DFT results

DFT (LDA) run on tetragonal TiBrCl(100) (P4/nmm, tetragonal), 6.6 Å slab finished: CBM depth below vacuum = 3.66 eV
PET-OMat-S (machine-learned potential) run on novgorodovaite (CaCH2O3Cl), neutral missing C atom, vs. pure elements, 32 atoms/cell finished: formation energy E_f = 3.14 eV
DFT (LDA) run on hexagonal VBiC2 (P63mc, hexagonal), ultrathin sheet, 2-layer-thick film (remark: doubtful) finished: CBM depth below vacuum = 6.10 eV
DFT (r2SCAN) run on tetragonal SrHBr (strontium hydride bromide) (P4/nmm, tetragonal), (100) slab, 12.5 Å slab finished: film thickness t from the outermost nuclear positions = 10.85 angstrom, closest atom–atom distance = 2.407 angstrom